Calculated properties

DFT-r2SCAN predicts that 1T-TiSe₂ (remark: doubtful: it includes the strain energy of another functional's geometry) has a formation energy per atom of -1.29 eV/atom.
MACE-MPA-0 (machine-learned potential) gives NbAs2 (I4/mmm) a K0 of 171 GPa.
DFT-r2SCAN predicts that monoclinic Ba₂LaSbO₆ (C2/m) has a ΔE (vs. R3̄ phase) of -0.02 meV atom⁻¹.
PET-OMAD-S (machine-learned potential) predicts that hexagonal TaSn (P6₃/mmc) has a minimum optical phonon frequency ω_min at the Γ point (imaginary modes negative) of -74.06 cm⁻¹.
DFT-PBEsol gives rhombohedral ordered Nb₀.₄Ta₀.₆C (R3m) a mean atomic volume of 13.1 Å^3/atom.
DFT-PBEsol gives In2NAs (P-4m2) a minimum optical phonon frequency ω_min at the Γ point (imaginary modes negative) of 72.04 cm⁻¹.
LDA (VWN) gives monoclinic MnBr₂ (C2/m) (under +1.5% shear between [010] and [001]) a maximum local spin moment of 4.370 μ_B. Experimentally, unstrained MnBr2 (trigonal, P-3m1) has an ordered moment of 5 μB (for Mn, 1.35 K).
DFT-PBE gives rock-salt TlBr (Fm-3m) (+2.4% uniaxial strain along [001]) an E_strain of 1.963 meV atom⁻¹ and a stress along the uniaxial loading direction (positive for tension) of 0.641 GPa.